Compound & Symmetry & System & Theory & Remark & Result \\
\hline
hafnium orthosilicate & #141 & Al$_{Si}$-B$_{Si}$ pair, charge -1, spin 1/2, about Cs symmetry, nucleus: O with 1 Al at 1.73 Å and 2 Hf at 2.04 to 2.15 Å, 2.77 Å from the atom with the most spin, mean of 2 alike & PBEsol on HSE06 geometries & - & ¹⁷O hyperfine coupling (A$_{xx}$ + A$_{yy}$ + A$_{zz}$)/3 -2.02 MHz; anisotropic ¹⁷O hyperfine coupling constant b (A∥ = a + 2b) -6.33 MHz; Voronoi atomic spin population ρ 0.039 electrons \\
melt-quenched amorphous InGaZnO$_{4}$ (quench rate 3 K/ps) & - & 24 In atoms, sample 6, generated by quenching, no defect introduced & r²SCAN & such values missed their lab check, which had only other elements; a learned potential made the glass & overall mean magnitude of the ¹¹⁵In NMR quadrupolar coupling C_Q 193 MHz; ¹¹⁵In QCC C_Q (mean magnitude over the 13 atoms with an oxygen coordination number of 5) 207 MHz; ¹¹⁵In QCC C_Q (mean magnitude over the 10 atoms with an oxygen coordination number of 6) 175 MHz \\